{"compound": "C₁₆H₂₀Br₄CdN₆O₈", "space_group": "P1̄", "method": "r²SCAN+rVV10", "average QTAIM charge of Cd [e]": 1.38, "average QTAIM charge of C [e]": 0.54, "average QTAIM charge of O [e]": -1.26, "average QTAIM charge of N [e]": -0.98, "average QTAIM charge of H [e]": 0.30, "average QTAIM charge of Br [e]": -0.02}
{"compound": "Ca2 Cu1 Zn5", "space_group": "Cmcm", "method": "DFT-r2SCAN", "average QTAIM charge of Ca [e]": 1.38, "average QTAIM charge of Cu [e]": -0.81, "average QTAIM charge of Zn [e]": -0.39}
{"compound": "Li1 Pd2 Sc1", "space_group": "P4/mmm", "method": "DFT-r2SCAN", "average QTAIM charge of Li [e]": 0.85, "average QTAIM charge of Sc [e]": 1.59, "average QTAIM charge of Pd [e]": -1.22}
{"compound": "K3Cr4O12(PO4)", "space_group": "Cc", "method": "DFT-r2SCAN", "average QTAIM charge of K [e]": 0.91, "average QTAIM charge of Cr [e]": 2.18, "average QTAIM charge of P [e]": 3.92, "average QTAIM charge of O [e]": -0.96}
{"compound": "CsAgNiF5", "space_group": "Imma", "method": "r²SCAN+U", "average QTAIM charge of Cs [e]": 0.94, "average QTAIM charge of Ag [e]": 1.15, "average QTAIM charge of Ni [e]": 1.52, "average QTAIM charge of F [e]": -0.72}
{"compound": "Ba1 F8 Np2", "space_group": "C2/m", "method": "r²SCAN+U", "average QTAIM charge of Ba [e]": 1.76, "average QTAIM charge of Np [e]": 2.37, "average QTAIM charge of F [e]": -0.81}
{"compound": "Al1 Hf1 Pd1 Pt1", "space_group": "F4̄3m", "method": "DFT-r2SCAN", "average QTAIM charge of Hf [e]": 1.85, "average QTAIM charge of Pd [e]": -1.18, "average QTAIM charge of Pt [e]": -2.21, "average QTAIM charge of Al [e]": 1.54}
{"compound": "KCmTe₄", "space_group": "P4/nbm", "method": "r²SCAN+rVV10", "average QTAIM charge of K [e]": 0.80, "mean net atomic charge of curium from Bader analysis [e]": 1.60, "average QTAIM charge of Te [e]": -0.60}